Calculated properties

At the B2GP-PLYP-D3(BJ)//ωB97X-D3(BJ) level, electron-impact polar dissociation of MgO gas to O⁻ + Mg⁺ (remark: not checked against measurements) shows a thermochemical onset at 0 K of 8.40 eV.
At the r²SCAN-D4//ωB97X-D3(BJ) level, the gas-phase dissociative electron attachment e⁻ + ZrCl3(OiPr) → ZrCl3⁻ + OiPr (remark: not checked against measurements; a ground state's spin is unsure) shows a thermochemical onset at 0 K of 3.66 eV.
According to PBE0-D3(BJ)//ωB97X-D3(BJ), dissociative attachment of a free electron to an isolated CuO molecule to form Cu⁻ and O (remark: not checked against measurements) has a thermochemical onset at 0 K of 1.61 eV.
According to r²SCAN-D4//ωB97X-D3(BJ), the dipolar dissociation (DD) channel e⁻ + AlFBr2 → F⁻ + [AlBr2]⁺ + e⁻ (gas phase) (remark: not checked against measurements) has a thermochemical onset at 0 K of 10.78 eV.
According to r²SCAN-D4//ωB97X-D3(BJ), the gas-phase dissociative electron attachment e⁻ + GeH2(NHMe2) → GeH(NHMe2) + H⁻ (remark: not checked against measurements) has a thermochemical onset at 0 K of 2.28 eV.
According to r²SCAN-D4//ωB97X-D3(BJ), the gas-phase ion-pair formation e⁻ + nBuSH → CH3CH2CH2CHSH⁺ + H⁻ + e⁻ (parent molecule: 1-butanethiol) (remark: not checked against measurements) has a thermochemical onset at 0 K of 9.82 eV.
At the CCSD(T)//ωB97X-D3(BJ) level, the reaction Mo(O)HCl(g) + e⁻ → MoHCl⁺(g, rearranged) + O⁻(g) + e⁻ (remark: not checked against measurements; some of this molecule's thresholds have a large triples correction) shows a thermochemical onset at 0 K of 13.51 eV.
According to CCSD(T)//ωB97X-D3(BJ), the RuCl + H⁻ channel of DEA to gaseous RuHCl (remark: not checked against measurements; a ground state's spin is unsure) has a thermochemical onset at 0 K of 1.80 eV.
At the PBE0-D3(BJ)//ωB97X-D3(BJ) level, the gas-phase ion-pair formation e⁻ + GaHI2 → GaHI⁺ + I⁻ + e⁻ (remark: not checked against measurements) shows a thermochemical onset at 0 K of 7.28 eV.
According to r²SCAN-D4//ωB97X-D3(BJ), the gas-phase dissociative ionization e⁻ + WCl5(NH2) → WCl4(NH2) + Cl⁺ + 2 e⁻ (remark: not checked against measurements) has a thermochemical onset at 0 K of 15.23 eV.
At the B2GP-PLYP-D3(BJ)//ωB97X-D3(BJ) level, the gas-phase dissociative ionization e⁻ + ZrCl2(OEt) → ZrCl(OEt)⁺ + Cl + 2 e⁻ (remark: not checked against measurements) shows a thermochemical onset at 0 K of 11.74 eV.
According to CCSD(T)//ωB97X-D3(BJ), the gas-phase dissociative ionization e⁻ + Ir(NH2) → Ir⁺ + NH2 + 2 e⁻ (remark: not checked against measurements; a ground state's spin is unsure) has a thermochemical onset at 0 K of 11.78 eV.
According to CCSD(T)//ωB97X-D3(BJ), the ZnF⁺ + OH + 2e⁻ channel in electron ionization of gas-phase ZnF(OH) (remark: not checked against measurements) has a thermochemical onset at 0 K of 13.60 eV.
According to ωB97M-V//ωB97X-D3(BJ), the gas-phase dissociative ionization e⁻ + AlH3(NHMe2) → AlH3⁺ + HNMe2 + 2 e⁻ (remark: not checked against measurements) has a thermochemical onset at 0 K of 11.71 eV.
According to r²SCAN-D4//ωB97X-D3(BJ), the EI fragmentation SeCl(NCO) + e⁻ → [NCO]⁺ + SeCl + 2e⁻ (gas phase) (remark: not checked against measurements) has a thermochemical onset at 0 K of 14.14 eV.
At the PBE0-D3(BJ)//ωB97X-D3(BJ) level, the fragmentation of an isolated Pd(OH)2 molecule into Pd(OH)⁻ and OH upon electron attachment (remark: not checked against measurements) shows a thermochemical onset at 0 K of 1.29 eV.